{"compound": "ordered PbS0.625Se0.125Te0.25", "space_group": "P2/m", "method": "SOGGA11", "atomic volume [Å3/atom]": 28.0}
{"compound": "In3NAs2", "space_group": "P3m1", "system": "at 4 GPa", "method": "PBEsol", "density of states within about 0.4 eV of the Fermi energy [states/eV per atom]": 0.130}
{"compound": "C2ClNO", "space_group": "P-1", "system": "at 1.5 GPa", "method": "r²SCAN+D3(BJ)", "CBM effective mass [m₀]": 2.68}
{"compound": "SnPtS4", "space_group": "P-3m1", "method": "r²SCAN+D3(BJ)", "atomic volume [Å3/atom]": 20.7}
{"compound": "TiVO4", "space_group": "I41md", "method": "AM05", "density of states within about 0.4 eV of the Fermi energy [states/eV per atom]": 0.332, "electron spin polarization in an energy window around EF [%]": 81.95, "highest spin magnetic moment among all atomic sites [Bohr magnetons]": 0.923}
{"compound": "Ta2Au", "space_group": "C2/m", "system": "on the lattice of V2Au", "method": "r2SCAN", "nearest-neighbor distance averaged over all atoms [Å]": 2.623, "mean first-shell distance at the Ta site [Å]": 2.774}
{"compound": "Nb2C3", "space_group": "Cmcm", "method": "PBEsol", "E_form [eV atom⁻¹]": 0.27}
{"compound": "Cs5AuO2Te", "space_group": "P4/mmm", "system": "+0.75% uniaxial strain along [001]", "method": "ωB97X", "optical absorption threshold at 10 per micron [eV]": 7.340, "589 nm reflectivity [%]": 5.902, "refractive index n (λ = 589 nm)": 1.642, "k at 589 nm": 0.000, "refractive index n (λ = 193 nm)": 1.905, "k at 193 nm": 0.002}